When a-Zr₀.₃₆La₀.₂₆Nb₀.₂₃Y₀.₁₅Ox is calculated with r2SCAN+rVV10 (remark: a learned potential made the glass), the site-averaged La Born charge is 4.33 e, the site-averaged Nb Born charge is 5.67 e, the site-averaged O Born charge is -2.54 e, the site-averaged Y Born charge is 3.90 e and the site-averaged Zr Born charge is 5.07 e.

When a-Hf-Al-O-N (cation ratio Hf:Al = 70:30, N/(N+O) = 0.5) is calculated with r2SCAN+rVV10 (remark: a learned potential made the glass), the site-averaged Al Born charge is 2.88 e, the site-averaged Hf Born charge is 4.73 e, the site-averaged N Born charge is -3.11 e and the site-averaged O Born charge is -2.54 e.